Simulation summary

With ωB97M-V//ωB97X-D3(BJ), we obtain for the gas-phase reaction WCl5 + HI → WCl4I + HCl (remark: this method missed its lab check on transition metals' reaction enthalpies; strong spin-orbit coupling is left out) a reaction enthalpy at 298 K of -0.3 kJ/mol, a Gibbs energy of reaction at 100 °C and 1 bar of -1.5 kJ/mol, a Gibbs energy of reaction at 200 °C and 1 bar of -1.7 kJ/mol, a Gibbs energy of reaction at 300 °C and 1 bar of -2.0 kJ/mol and a Gibbs energy of reaction at 400 °C and 1 bar of -2.3 kJ/mol. Calculations on the reaction NH* → H* + N* on Si-terminated TaSi2(10-12) with r2SCAN+rVV10//rev-vdW-DF2 (remark: the same calculation in rev-vdW-DF2 missed its lab check; the surface itself rearranges) yield an activation barrier from the adsorbed reactant of 1.57 eV.